Calculated properties

- ordered Si₀.₅Ge₂.₅N₄ (space group Pm): PBE (remark: doubtful) mh* (harmonic average over directions) 8.626 mₑ
- LaY₃O₆ (space group R3), (0001) biaxial strain, ε∥ = +2.4%, ε⊥ = 0: PBE (remark: doubtful) mh* (harmonic average over directions) 2.506 mₑ
- ordered Sc₀.₇₅Ga₀.₂₅N (space group C2/m): PBE mh* (harmonic average over directions) 0.465 mₑ
- AlBN₂ (space group P-4m2), ε_biax = -3.6% in the (001) plane: r²SCAN (remark: doubtful) mh* (harmonic average over directions) 0.841 mₑ
- ordered Zn₀.₅Cd₀.₅Ge₀.₅Si₀.₅O₃ (space group R3), +2% uniaxial deformation along [0001]: r²SCAN (remark: doubtful) mh* (harmonic average over directions) 2.359 mₑ
- ordered Ge₀.₅Si₀.₅O₂ (space group P321), ε_biax = -2.4% in the (0001) plane: PBE mh* (harmonic average over directions) 2.165 mₑ, E(ε) − E(0) 4.951 meV/atom, mean in-plane stress (negative in compression) -1.804 GPa
- ordered Mg₀.₅Zn₀.₅O (space group R-3m), -1.2% uniaxial deformation along [0001]: PBEsol (remark: doubtful) mh* (harmonic average over directions) 1.090 mₑ
- GeSi2N4 (space group P21/m), +2% biaxial strain in the (001) plane, other dimensions held: LDA mh* (harmonic average over directions) 1.092 mₑ, mean in-plane stress (negative in compression) 10.11 GPa
- MoSeTe (space group P-6m2): GLLB-SC mh* (harmonic average over directions) 0.732 mₑ
- ScInAlGaO₆ (space group R3): vdW-DF (remark: doubtful) mh* (harmonic average over directions) 2.314 mₑ
- TiPt₂S₂Se₄, 2D form: r²SCAN mh* (harmonic average over directions) 0.346 mₑ
- ordered Ga₀.₅Al₀.₅P₀.₅Sb₀.₅ (space group P3m1): LDA (remark: doubtful: the gap is so narrow that the bands may be inverted) mh* (harmonic average over directions) 0.162 mₑ
- B1 PbS, at p = 3 GPa: AM05 (remark: doubtful: the gap is so narrow that the bands may be inverted) mh* (harmonic average over directions) 0.094 mₑ; vs lab value: PbS (halite, Fm-3m) at ambient pressure: hole mass 0.1 m_e (density-of-states)
- La₂YCu₃O₆ (space group C2/m): PBEsol (remark: doubtful) mh* (harmonic average over directions) 1.891 mₑ
- Ca₂TiSiO₆ (space group Fm-3m), (001) biaxial strain, ε∥ = +4.5%, ε⊥ = 0: r²SCAN (remark: doubtful) mh* (harmonic average over directions) 1.144 mₑ
- ordered Ga₀.₅Al₀.₅BN₂ (space group Pmm2): r2SCAN+D3(BJ) (remark: doubtful) mh* (harmonic average over directions) 0.928 mₑ
- La₃AgGeS₇ (space group P6₃), ε_biax = +1% in the (0001) plane: PBE mh* (harmonic average over directions) 1.129 mₑ, E(ε) − E(0) 1.297 meV/atom, mean in-plane stress (negative in compression) 0.950 GPa
- Mg₂YVO₆ (space group Cc): PBE mh* (harmonic average over directions) 5.422 mₑ
- HfGe3O8 (space group P2): SCAN (remark: doubtful) mh* (harmonic average over directions) 1.918 mₑ
- diamond (C): r²SCAN mh* (harmonic average over directions) 0.318 mₑ; vs lab value: hole mass 1.1 m_e (diamond, single crystal, 1e+16 carriers per cm³, 300 K, type IIb, p-type, optical)
- MgHf₂O₅ (space group Cmcm), +2.25% uniaxial deformation along [001]: PBE (remark: doubtful) mh* (harmonic average over directions) 1.134 mₑ
- β-Li2SO4 (space group P21/c), -0.75% uniaxial strain along [010]: PBEsol (remark: doubtful) mh* (harmonic average over directions) 6.293 mₑ
- SnGeSiS₆ (space group Cc), ε_biax = -2% in the (001) plane: r²SCAN (remark: doubtful) mh* (harmonic average over directions) 1.104 mₑ
- ordered Cd₀.₅Zn₀.₅Te (space group Cm): PBEsol mh* (harmonic average over directions) 0.188 mₑ